First-principles data

| Compound | Symmetry | Method | Remark | Formation energy [eV/atom] |
|---|---|---|---|---|
| TaNbW4 | P-3m1 | DFT-r2SCAN | - | -0.07 |
| TlAu3O6 | C2/m | r2SCAN+rVV10 | - | -0.40 |
| Cs2PbCl2Br2 | I4/mmm | DFT-r2SCAN | - | -1.85 |
| Mo2Re2S5Te2Se | Pm, #6 | HSE06+D3(BJ) | - | -0.58 |
| RbSr2TaO5 | Immm | r2SCAN+rVV10 | - | -3.05 |
| MgCd2Te2Se | P1, #1 | DFT-PBEsol | - | -0.60 |
| Pb3Sn3S4TeSe | Cm | DFT (LDA) | doubtful: it includes the strain energy of another functional's geometry | -0.47 |
| TiV3Ru8Ni4 | I4/mmm, #139 | vdW-DF2 | doubtful: it includes the strain energy of another functional's geometry | -0.12 |
| Ni6AuAg3InSn | P3m1 | LAK | doubtful: it includes the strain energy of another functional's geometry | 0.18 |
| Hf4NbMoC4N2 | C2, #5 | DFT-HSE06 | - | -0.87 |
| RhAg3Zn4 | P4/mmm | r2SCAN+D3(BJ)-ATM | doubtful: it includes the strain energy of another functional's geometry | -0.15 |
| Hf3SnS4Se2Te2 | Cm, #8 | r2SCAN+D3(BJ) | - | -1.24 |